Simulation summary

At the transition-state theory on r2SCAN+rVV10 level, the reaction H* + H* → H2(g) (recombinative desorption) at two neighbouring atoms of a step's edge (Si-H and Si-H) on H-terminated Si(001)-(2×1) with nonrebonded SB steps (4.73 nm² cell) (remark: this method missed its lab check on barriers; a spin crossing wasn't calculated) shows a log10 of the rate constant in s⁻¹ at 400 °C of -3.7, a log10 of the rate constant in s⁻¹ at 600 °C of 0.4, a log10 of the rate constant in s⁻¹ at 800 °C of 2.9 and a log10 of the rate constant in s⁻¹ at 1000 °C of 4.7. According to transition-state theory on r2SCAN+rVV10, the reaction O-HfI3* + H2S → O-HfI2(SH)* + HI (co-reactant's ligand exchange; following O-H* + HfI4 → O-HfI3* + HI; the grafted Hf is bonded to one O and one OH of the surface) on α-cristobalite SiO2(101) with 4.9 Q3 silanols (single Si-OH) per nm² (1.63 nm² cell) (remark: this method missed its lab check on barriers; the products lie above the transition state) has a log10 of the rate coefficient in s⁻¹ for crossing the barrier out of the adsorbed state at 300 °C of 3.9 and a log10 of the rate coefficient in s⁻¹ for crossing the barrier out of the adsorbed state at 400 °C of 5.0.